Calculated properties

DFT-PBEsol predicts that a neutral arsenic monovacancy (VAs) (site 2 of 2) in As2 Hf1 Mn1 O8 [I-4m2, #119] (pure-element reservoirs, 36-atom supercell) (remark: not the ground state) has a formation energy of 5.94 eV.
DFT-PBEsol gives a neutral Te vacancy (site 3 of 4) in CdHg3Te4 [R3m] (32-atom cell, from the pure elements) (remark: doubtful) a formation energy of 1.90 eV.
BEEF-vdW gives a neutral H interstitial in Y2PdGa7 [P4mm] (30-atom cell, from the pure elements) (remark: doubtful: it includes the strain energy of another functional's geometry) a formation energy of 0.93 eV.
DFT-HSE06 predicts that a neutral selenium monovacancy (VSe) (next to 1 Cd and 3 Zn) in Cd2 S1 Se4 Zn3 [C2, #5] (pure-element reservoirs, 40-atom supercell) has a formation energy of 3.45 eV.
r²SCAN+rVV10 gives a neutral cobalt monovacancy (VCo) in Co1 Cr1 Ru2 [P4/mmm, #123] (pure-element reservoirs, 32-atom supercell) (remark: doubtful) a formation energy of 2.56 eV.
AM05 gives a neutral potassium monovacancy (VK) in Ag1 Co1 H6 K2 [P-3m1, #164] (pure-element reservoirs, 30-atom supercell) (remark: doubtful: it includes the strain energy of another functional's geometry) a formation energy of 2.55 eV.
rSCAN gives a neutral vanadium-on-molybdenum antisite defect in Mo1 V2 [Fd-3m, #227] (supercell size: 24 atoms, chemical potential limit: Mo-rich) (remark: doubtful: it includes the strain energy of another functional's geometry) a formation energy of 0.00 eV.
DFT-PBEsol gives a neutral nitrogen interstitial (N_i) in Nb8 Ta1 [I4/mmm, #139] (supercell size: 27 atoms, chemical potential limit: Ta-rich) a formation energy of -2.71 eV.
PET-OMAD-S (machine-learned potential) gives a neutral Cu vacancy in Pd2CuIn [P4/mmm] (32-atom cell, from the pure elements) a formation energy of 0.92 eV.
DFT-r2SCAN gives a neutral phosphorus-on-indium antisite defect (PIn) (site 1 of 2) in Al3 Ga2 In2 P7 [P1, #1] (pure-element reservoirs, 28-atom supercell) a formation energy of 2.60 eV.
DFT-HSE06 predicts that a neutral aluminum interstitial (Al_i) in Al1 Ga1 Pt2 Sr2 [C2/c, #15] (pure-element reservoirs, 24-atom supercell) (remark: doubtful: it includes the strain energy of another functional's geometry) has a formation energy of 1.84 eV.
r²SCAN+D3(BJ) predicts that a neutral Mo vacancy (next to 4 Se and 2 Te) in WMo3Se7Te [Pm] (24-atom cell, from the pure elements) has a formation energy of 4.52 eV.
MACE-MPA-0 (machine-learned potential) predicts that a neutral B interstitial in Ta3W2Mo3 [R-3m] (32-atom cell, from the pure elements) has a formation energy of 1.41 eV.
TM gives a neutral barium monovacancy (VBa) in double perovskite Ba2LiOsO6 (pure-element reservoirs, 40-atom supercell) (remark: doubtful: it includes the strain energy of another functional's geometry) a formation energy of 7.11 eV.
DFT-PBEsol predicts that a neutral sulfur-on-selenium antisite defect (SSe) in Cd1 Cu2 S3 Se1 Sn1 [Cm, #8] (pure-element reservoirs, 32-atom supercell) has a formation energy of -0.20 eV.
MACE-MPA-0 (machine-learned potential) gives a neutral Ti vacancy in Ti6Al2N [Fm-3m] (36-atom cell, from the pure elements) a formation energy of 2.55 eV.
r²SCAN+D3(BJ) gives a neutral yttrium-on-lithium antisite defect (YLi) (site 2 of 2) in Li2 Sc1 Se4 Y1 [P2/m, #10] (pure-element reservoirs, 32-atom supercell) a formation energy of -0.65 eV.
DFT-HSE06 predicts that a neutral boron monovacancy (VB) in Al1 B1 In2 Sb4 [P1, #1] (pure-element reservoirs, 32-atom supercell) (remark: doubtful: it includes the strain energy of another functional's geometry) has a formation energy of -1.04 eV.
r²SCAN+D3(BJ)-ATM predicts that a neutral Br-on-Bi antisite in BaCaBiBr [R-3m] (32-atom cell, from the pure elements) has a formation energy of 0.75 eV.
PET-OMat-S+D3(BJ) (machine-learned potential) predicts that a neutral sulfur monovacancy (VS) in Al1 Ga1 S1 Se1 [P-3m1, #164] (pure-element reservoirs, 32-atom supercell) (remark: doubtful: the cell, or its vacuum, may be too small for this result) has a formation energy of 3.00 eV.
DFT-HSE06 gives a neutral vanadium monovacancy (v_V) (next to 4 Al and 10 V) in Al1 V3 [Cmmm, #65] (supercell size: 36 atoms, chemical potential limit: Al-rich) (remark: doubtful: it includes the strain energy of another functional's geometry) a formation energy of 2.39 eV.
DFT-PBEsol predicts that a neutral niobium monovacancy (VNb) (next to 8 Nb) in ordered Ta0.4375Nb0.5625 [Pm-3m, #221] (supercell size: 32 atoms, chemical potential limit: Nb-rich) has a formation energy of 2.68 eV.
optPBE-vdW gives a neutral hydrogen interstitial (H_i) in Pt1 Sb1 Sr1 [P-6m2, #187] (pure-element reservoirs, 24-atom supercell) a formation energy of 0.18 eV.
PET-OMat-S (machine-learned potential) predicts that a neutral manganese-on-tantalum antisite defect (MnTa) in Mg4 Mn1 N8 Ta3 [R-3m, #166] (pure-element reservoirs, 32-atom supercell) has a formation energy of 2.11 eV.
r²SCAN+SOC predicts that a neutral nitrogen interstitial (N_i) in Pt9 Sb1 Sn2 [P4/mmm, #123] (pure-element reservoirs, 24-atom supercell) (remark: doubtful: it includes the strain energy of another functional's geometry) has a formation energy of 4.04 eV.
DFT-PBEsol predicts that a neutral Sr vacancy in Sr2Nb2O7 [C2/m] (33-atom cell, from the pure elements) has a formation energy of 10.52 eV.
BLYP predicts that a neutral scandium-on-hafnium antisite defect (ScHf) in Hf2 N3 Sc2 [P-1, #2] (pure-element reservoirs, 28-atom supercell) (remark: doubtful: it includes the strain energy of another functional's geometry) has a formation energy of -0.56 eV.
PET-OMat-S (machine-learned potential) gives a neutral hydrogen monovacancy (VH) in Br2 Cl1 Cs4 H1 [P2/m, #10] (pure-element reservoirs, 32-atom supercell) a formation energy of 0.36 eV.
PET-OMAD-S (machine-learned potential) gives a neutral Cu vacancy in Ti4Rh5Cu [P4/mmm] (40-atom cell, from the pure elements) a formation energy of 0.94 eV.
r²SCAN+rVV10 gives a neutral selenium interstitial (Se_i) in Cr3 Ga1 Se8 Ti1 [R3m, #160] (pure-element reservoirs, 26-atom supercell) (remark: doubtful: it includes the strain energy of another functional's geometry) a formation energy of 1.92 eV.
DFT-r2SCAN gives a neutral silver-on-copper antisite defect (AgCu) (site 1 of 2) in Ag1 Cu2 I4 [I-4, #82] (pure-element reservoirs, 35-atom supercell) a formation energy of 0.04 eV.
DFT-HSE06 gives a neutral aluminum monovacancy (VAl) in Al1 Co1 Ir1 Ta1 [P4mm, #99] (pure-element reservoirs, 32-atom supercell) (remark: doubtful: it includes the strain energy of another functional's geometry) a formation energy of 4.34 eV.